Simulation summary

With r2SCAN+rVV10 shifted to the HSE06 gap, we obtain for C$_{13}$H$_{16}$N$_{2}$O$_{5}$ (P$\bar{1}$, triclinic) a direct absorption onset at α = 1 μm⁻¹ of 3.46 eV, a calculated absorption threshold measured from the band-gap energy of 0.00 eV, a direct absorption onset at α = 10 μm⁻¹ of 4.35 eV, a 589 nm absorption coefficient due to k-conserving transitions of 0.00 per μm and an ideal solar cell efficiency for a 0.5 μm thick absorber with direct absorption only of 1.1 %.
Calculations on Cr$_{2}$CsF$_{11}$Ra$_{2}$ (I4/mmm, tetragonal) with r2SCAN+U shifted to the HSE06 gap yield a direct absorption onset at α = 1 μm⁻¹ of 6.88 eV, a calculated absorption threshold measured from the band-gap energy of 1.02 eV, a direct absorption onset at α = 10 μm⁻¹ of 6.91 eV, a 589 nm absorption coefficient due to k-conserving transitions of 0.00 per μm and an ideal solar cell efficiency for a 0.5 μm thick absorber with direct absorption only of 0.0 %.